Calculated properties

Formula; Symmetry; Theory; Calculated smallest valence-to-conduction band gap at the same k-point [eV]
PbZnTe2; #156; PBE+U; 0.603
YLuO3; #156; revTPSS; 4.324